DFT results

At the DFT (PBEsol) level, intermetallic FeRu (No. 221) (remark: not the ground state) shows a near-Fermi-level density of states (DOS, window half-width ≈ 0.2 eV) of 1.257 states/eV per atom, a Fermi-surface average of vF of 4.157 10⁵ m/s, a spin polarisation near the Fermi level of -23.07 %, a VRH shear modulus G of 106.9 GPa, a Young's modulus (Voigt–Reuss–Hill average) of 281.3 GPa and an elastic tensor component C12 of 221.5 GPa.
At the GFN1-xTB (tight binding) level, TiO2-B ([001] axis strained uniaxially by +1.2%) (remark: doubtful) shows a hole eff. mass (directional harmonic avg.) of 2.897 mₑ. Experimentally, unstrained TiO2 (anatase, I41/amd) has a hole mass of 0.8 m_e.